Computed values

crystal & system & method & remark & energy of the heaped or upright form less the flat-lying form [eV] \\
\hline
Mn_5 cluster on the clean distorted cubic TaN(100) surface & no reaction with the surface & DFT (PBEsol) & the same calculation in r2SCAN+rVV10 missed its lab check; a soft, vacancy-free slab, unlike the real crystal & -0.65 \\
In_4 cluster on hydroxylated α-Al₂O₃(0001) with 15.3 bridging OH groups per nm² & no reaction with the surface & r2SCAN+rVV10 & this method missed its lab check & 0.46 \\
Cu3 cluster on Rh(111) & no reaction with the surface & DFT (PBEsol) & the same calculation in r2SCAN+rVV10 missed its lab check & 1.50 \\
Mn4 cluster on W(110) & no reaction with the surface & DFT (PBEsol) & the same calculation in r2SCAN+rVV10 missed its lab check; its magnetic state differs between methods & 1.41 \\
a 3-atom Cu cluster on Si(100)-(2×1), with one NH2 and one H on each dimer, and every NH2 on the same side of the row & unreacted with the surface & DFT (PBEsol) & the same calculation in r2SCAN+rVV10 missed its lab check; may include a change of the surface itself; an atom lies within the surface; rests on an intact structure that is metastable against reacting with the surface; the flat form may be barely stable, or a saddle & 0.20 \\
Ni5 cluster adsorbed on monolayer MoS₂ & no reaction with the surface & r2SCAN+rVV10 & this method missed its lab check & 0.67 \\
cluster of 6 Cu atoms on a single layer of 1T-PtSe₂ & no reaction with the surface & r2SCAN+rVV10 & this method missed its lab check & 0.06 \\
Mo_4 cluster on TiN(111) with NH at 100% of the next-layer N sites & no reaction with the surface & RPBE & the same calculation in r2SCAN+rVV10 missed its lab check; rests on an intact structure that is metastable against reacting with the surface; an idealized termination; the flat form isn't level & -3.08 \\
a 6-atom Pd cluster on bare tetragonal W2N(001), of the β-Mo2N type & unreacted with the surface & r2SCAN+rVV10 & this method missed its lab check; the slab's magnetism may be an artefact; the surface is metastable, as it has a lower form; the flat form isn't level & 1.35 \\
2-atom W cluster on the β-Si₃N₄(101̄0) surface with NH₂ and NH groups at 4.5 and 4.5 per nm², respectively & no reaction with the surface & rev-vdW-DF2 & the same calculation in r2SCAN+rVV10 missed its lab check; may include a change of the surface itself & -0.36 \\
platinum cluster (n = 3) on a bare AlN(101̄0) substrate & no reaction with the surface & rev-vdW-DF2 & the same calculation in r2SCAN+rVV10 missed its lab check & 0.84 \\
a 5-atom Ta cluster on Mo(110) & unreacted with the surface & r2SCAN+rVV10 & this method missed its lab check & 1.44 \\
Al4 cluster on Cu(111) & no reaction with the surface & RPBE & the same calculation in r2SCAN+rVV10 missed its lab check; a larger cell may hold a lower, longer shape & 0.50 \\
Ag_5 cluster on α-cristobalite SiO₂(101) with 4.9 single silanols per nm² & no reaction with the surface & DFT (PBEsol) & the same calculation in r2SCAN+rVV10 missed its lab check; the flat form isn't level & 0.00 \\
Pt6 cluster on Ag(111) & no reaction with the surface & RPBE & the same calculation in r2SCAN+rVV10 missed its lab check; the program warned about an electronic state & 1.02 \\
graphene-supported Mo_4 cluster & no reaction with the surface & r2SCAN+rVV10 & this method missed its lab check & -0.59 \\
W4 cluster adsorbed on monolayer WSe₂ & no reaction with the surface & HSE06+D3(BJ)//r2SCAN+rVV10 & the same calculation in r2SCAN+rVV10 missed its lab check; the program warned about an electronic state & -0.64 \\
Cu2 cluster adsorbed on monolayer WS₂ & no reaction with the surface & rev-vdW-DF2 & the same calculation in r2SCAN+rVV10 missed its lab check & -0.19 \\
4-atom Cu nanocluster on the clean (101̄0) face of wurtzite-type ZnO & no reaction with the surface & rev-vdW-DF2 & the same calculation in r2SCAN+rVV10 missed its lab check; the flat form isn't level & 0.39 \\
a 5-atom Sn cluster on bare β-Mo2N(001) & unreacted with the surface & RPBE & the same calculation in r2SCAN+rVV10 missed its lab check & 0.73 \\
Rh6 cluster on Ru(0001) & no reaction with the surface & DFT (PBEsol) & the same calculation in r2SCAN+rVV10 missed its lab check & 1.66 \\
cluster of 5 Mo atoms on a single layer of 1T-HfS₂ & no reaction with the surface & rev-vdW-DF2 & the same calculation in r2SCAN+rVV10 missed its lab check; rests on an intact structure that is metastable against reacting with the surface; the flat form isn't level & -0.20 \\
a 5-atom Ir cluster on bare monoclinic HfO2(-111) & unreacted with the surface & DFT (PBEsol) & the same calculation in r2SCAN+rVV10 missed its lab check; the flat form isn't level & -0.85 \\
rhodium cluster (n = 2) on a bare RuAl(110) substrate & no reaction with the surface & r2SCAN+rVV10 & this method missed its lab check; the program warned about an electronic state; the slab's magnetism may be an artefact & 3.17 \\